According to r2SCAN, the point defect Fᵢ in nickel monoaluminide (Pm3̄m, #221) (energetically preferred site, F with 2 Al and 2 Ni neighbors) has a shortest F-Al distance of 1.77 Å, a shortest F-Ni distance of 2.11 Å and a distance of F from the nearest ideal Al site of 1.49 Å.
According to harmonic transition-state theory on rev-vdW-DF2, the bond-breaking step that turns adsorbed CHNH₂ into adsorbed CHNH plus hydrogen adatom on Al/Rh-terminated RhAl(110) (remark: this method missed its lab check on barriers) has a log10 of the forward rate constant in s⁻¹ (200 °C) of 6.5, a log10 of the forward rate constant in s⁻¹ (300 °C) of 7.7, a log10 of the forward rate constant in s⁻¹ (400 °C) of 8.5 and a log10 of the backward rate constant in s⁻¹ (300 °C, per site at unit coverages) of 3.6.
According to PBEsol at r2SCAN's lattice, a B_Si-V_Si pair in silicon-I (charge 0, Cs symmetry, local vibrational mode: the highest of 2) has a harmonic wavenumber (64-site cell, one k-point) of 689 cm-1.
According to optB88-vdW//rev-vdW-DF2, the reaction Mo(PF3)* → Mo* + PF3* on Si-terminated tetragonal MoSi2(112) (remark: this method puts whole depositions too far uphill) has a reaction energy (each species adsorbed separately) of 1.22 eV.
At the ωB97M-V//ωB97X-D3(BJ) level, the gas-phase dissociation SiMe(NH2)⁺ → SiMe⁺ + NH2 (remark: not checked against measurements) shows a dissociation energy at 0 K of 3.44 eV.
At the transition-state theory on optB88-vdW//r2SCAN+rVV10 level, the reaction AlMe3 → C3H8Al* + H* (by C-H scission; AlMe3 = trimethylaluminium) at a full inhibitor layer of acetic acid (bound by AcOH → C2H3O2* + ½ H2; 7.6 per nm²) on clean (0001) facet of Ru (1.57 nm² slab cell, gas phase at 10 Pa) (remark: not checked against measurements; from a constrained structure, not a true saddle; the final products' energy is unknown; the inhibitors move aside, over an unknown barrier; with estimated vibrations) shows a log10 of the net rate per site in s⁻¹, ignoring competing reactions (150 °C) of -30.8, a log10 of the net rate per site in s⁻¹, ignoring competing reactions (250 °C) of -25.2 and a log10 of the net rate per site in s⁻¹, ignoring competing reactions (350 °C) of -21.3.
According to HSE06, the point defect Tiᵢ in bixbyite yttria (remark: a lower state may be missing; less sure for a partly filled d or f shell; the host's gap may be too narrow; this method missed its lab check) has a transition level above valence band (+4/+3) of 2.50 eV, a transition level below conduction band (+4/+3) of 3.16 eV, a transition level above valence band (+3/+2) of 3.01 eV, a transition level below conduction band (+3/+2) of 2.65 eV, a transition level above valence band (+2/+1) of 4.17 eV and a transition level below conduction band (+2/+1) of 1.49 eV.
At the transition-state theory on r2SCAN+rVV10 level, the reaction HfCp(NMe2)3 → C11H22HfN3* + H* (by C-H scission; HfCp(NMe2)3 = (cyclopentadienyl)tris(dimethylamido)hafnium) at a full inhibitor layer of butyl(dimethylamino)dimethylsilane (bound by SiMe2(nBu)(NMe2) → SiC8H20N* + ½ H2; 1.3 per nm²), less one molecule per cell, on clean (111) facet of Cu (1.48 nm² slab cell, gas phase at 10 Pa) (remark: not checked against measurements; with estimated vibrations) shows a Arrhenius activation energy of the reaction from the adsorbed state (250 °C) of 0.47 eV, a log10 of the prefactor of the reaction from the adsorbed state in s⁻¹ (250 °C) of 12.7, a log10 of the rate constant of the reaction from the adsorbed state in s⁻¹ (250 °C) of 8.2, a log10 of the reverse rate constant in s⁻¹ (250 °C) of 10.7 and a log10 of the reaction probability per collision (250 °C) of -0.2.